| Compound | System | Functional | Remark | Result |
|---|---|---|---|---|
| (0001) facet of a graphite crystal | one impact of a neutral 5 eV Ar atom, polar angle of incidence 45°, impact parameters of 1.90 Å and 0.92 Å with respect to two first-layer C atoms, surface temperature 0 K, evaluated when the force on the projectile peaks | r²SCAN+rVV10 on r²SCAN geometries | not checked against measurements; one trajectory, not a mean | system potential energy measured from that of the unperturbed target and the free projectile 1.60 eV |
| gas-phase dissociative electron attachment e⁻ + AsH2(NEt2) → AsH2 + NEt2⁻ | - | B2GP-PLYP-D3(BJ)//ωB97X-D3(BJ) | not checked against measurements | 0 K thermochemical limit for the reaction 1.56 eV |
| amorphous In-Zn oxide (In:Zn = 1:1) | O atom (bonded to 2 In and 1 Zn; 3.73 Å from the defect) at an O vacancy holding one H (charge +1; as H on metal; the missing O was bonded to 4 In; nearest metals In at 2.1 Å, In at 2.2 Å, In at 2.2 Å, In at 2.4 Å and Zn at 3.5 Å) | LAK on r²SCAN geometries | such values missed their lab check; a learned potential made the glass | C_Q(¹⁷O) -3.26 MHz |
| hydrolytic cleavage of the silicon–oxygen bond of the SiO2 model compound Si(OH)3-OSiH3 by H3O⁺ in aqueous acid | with 2 extra explicit water molecules and 1 M etchant, via an associative route | LC-ωPBE-D3(BJ)/SMD//B3LYP-D4 | this method missed its lab check; probably too high, as the hydronium must stay beside the bond | Gibbs energy of activation at 25 °C taken as the largest increase from the reactants or any preceding minimum 82.0 kJ/mol; log10 of the per-bond transition state theory rate in s⁻¹ at 25 °C in 1 M etchant -1.6 |